InBiO2 (C2/m) | MACE-MPA-0 (machine-learned potential) | enthalpy of formation: -1.4 eV per atom
sodium scandium bismuth oxide NaScBi2O6 (#146) | MACE-MPA-0 (machine-learned potential) | enthalpy of formation: -1.9 eV per atom
MnCo5Ni2 (I4/mmm) | MS-B86bl (remark: doubtful: it includes the strain energy of another functional's geometry) | enthalpy of formation: -0.1 eV per atom
TiTa2Cr intermetallic (#123) | DFT (PBEsol) | enthalpy of formation: 0.0 eV per atom
Zr2Ti3Al intermetallic (#166) | RPA@r2SCAN | enthalpy of formation: -0.1 eV per atom
Pb3Zn2S5 (R3m) | r2SCAN+rVV10+SOC | enthalpy of formation: -0.7 eV per atom
Pt2SSe2Te (P3m1) | HSE06 hybrid DFT (remark: doubtful: it includes the strain energy of another functional's geometry) | enthalpy of formation: -0.4 eV per atom
VWS3Se (#156) | MS2 (remark: doubtful: it includes the strain energy of another functional's geometry) | enthalpy of formation: -0.8 eV per atom
ordered HgSe0.2Te0.8 (#160) | vdW-DF3-opt2 (remark: doubtful: it includes the strain energy of another functional's geometry) | enthalpy of formation: -0.1 eV per atom
BaLa2Ru intermetallic (#160) | rev-vdW-DF2 (remark: doubtful: it includes the strain energy of another functional's geometry) | enthalpy of formation: -0.1 eV per atom
ZrPdIn2 (P4/mmm) | rev-vdW-DF2 | enthalpy of formation: -0.4 eV per atom
Sn2CdBeSbAs3 (#8) | MS1 (remark: doubtful: it includes the strain energy of another functional's geometry) | enthalpy of formation: -0.1 eV per atom
IrCoZnGa intermetallic (#216) | vdW-DF2 (remark: doubtful: it includes the strain energy of another functional's geometry) | enthalpy of formation: -0.1 eV per atom
Zr3AgZn2 intermetallic (#99) | vdW-DF2 | enthalpy of formation: -0.1 eV per atom
Ti3S3Se2Te (#156) | HSE06+D3(BJ) (remark: doubtful: it includes the strain energy of another functional's geometry) | enthalpy of formation: -1.2 eV per atom
AlB2-type TaB2 (P6/mmm) | DFT-LDA | enthalpy of formation: -0.7 eV per atom [experiment: formation enthalpy = -209.2 kJ/mol, or -0.7227 eV/atom (hexagonal, 298 K)]
titanium zirconium sulfide TiZr2S6 (#12) | r2SCAN+D3(BJ) | enthalpy of formation: -1.8 eV per atom
Ge5Sn3 (P-4m2) | rSCAN (remark: doubtful: it includes the strain energy of another functional's geometry) | enthalpy of formation: 0.1 eV per atom
zirconium tungsten oxide ZrWO4 (#7) | HSE06 hybrid DFT | enthalpy of formation: -2.5 eV per atom
Ni2In intermetallic (#227) | TPSS | enthalpy of formation: 0.0 eV per atom
Hf2IrPtCu2Al2 (P-4m2) | r2SCAN+SOC (remark: doubtful: it includes the strain energy of another functional's geometry) | enthalpy of formation: -0.8 eV per atom
Mg2HgZnTe4 (Pmm2) | DFT (PBEsol) | enthalpy of formation: -0.5 eV per atom
indium yttrium aluminum nitride InY2AlN4 (#82) | MACE-MPA-0+D3(BJ) (machine-learned potential) | enthalpy of formation: -1.1 eV per atom
RbB3S5 (#1) | AM05 | enthalpy of formation: -0.7 eV per atom
VGeP (#107) | HSE06 hybrid DFT | enthalpy of formation: -0.4 eV per atom
InGeSn4Te6 (#12) | r2SCAN+SOC (remark: doubtful: it includes the strain energy of another functional's geometry) | enthalpy of formation: -0.2 eV per atom
calcium cobalt oxide Ca3CoO6 (#12) | DFT-LDA (remark: doubtful: it includes the strain energy of another functional's geometry) | enthalpy of formation: -2.4 eV per atom
rubidium gold silver selenide Rb2AuAgSe2 (#12) | r2SCAN+D4 (remark: doubtful: it includes the strain energy of another functional's geometry) | enthalpy of formation: -0.8 eV per atom
AlB4N5 (#160) | r2SCAN+rVV10 (remark: doubtful: it includes the strain energy of another functional's geometry) | enthalpy of formation: -1.2 eV per atom
yttrium silver selenide YAgSe2 (#5) | PET-OMAD-S (machine-learned potential) | enthalpy of formation: -1.2 eV per atom
MgHfIrAl intermetallic (#216) | SCAN | enthalpy of formation: -0.8 eV per atom
Ti4N (Pm-3m) | r2SCAN meta-GGA | enthalpy of formation: -0.8 eV per atom